Calculated properties

Ca2SbBr [P-6m2, #187]; PET-OMat-S (machine-learned potential) (remark: without LO-TO splitting); highest-frequency Γ mode without LO–TO splitting 196 cm-1
CoIrCuAl [I-4m2, #119]; SevenNet-l3i5 (machine-learned potential) (remark: without LO-TO splitting); highest-frequency Γ mode without LO–TO splitting 288 cm-1